Simulation summary

Calculations on Cs2Ga6Ge3S14 (P-3m1, no. 164) with r2SCAN + SOC yield a r²SCAN bandgap including SOC of 1.80 eV.

With r2SCAN + SOC, we obtain for In4SnTe7 (Pmn21, no. 31) a r²SCAN bandgap including SOC of 1.07 eV.

With r2SCAN + SOC, we obtain for C16H11Cl3O5 (P-1) a r²SCAN bandgap including SOC of 1.59 eV.

Calculations on Pt2SnS6 (C2/m) with r2SCAN + SOC yield a r²SCAN bandgap including SOC of 1.44 eV.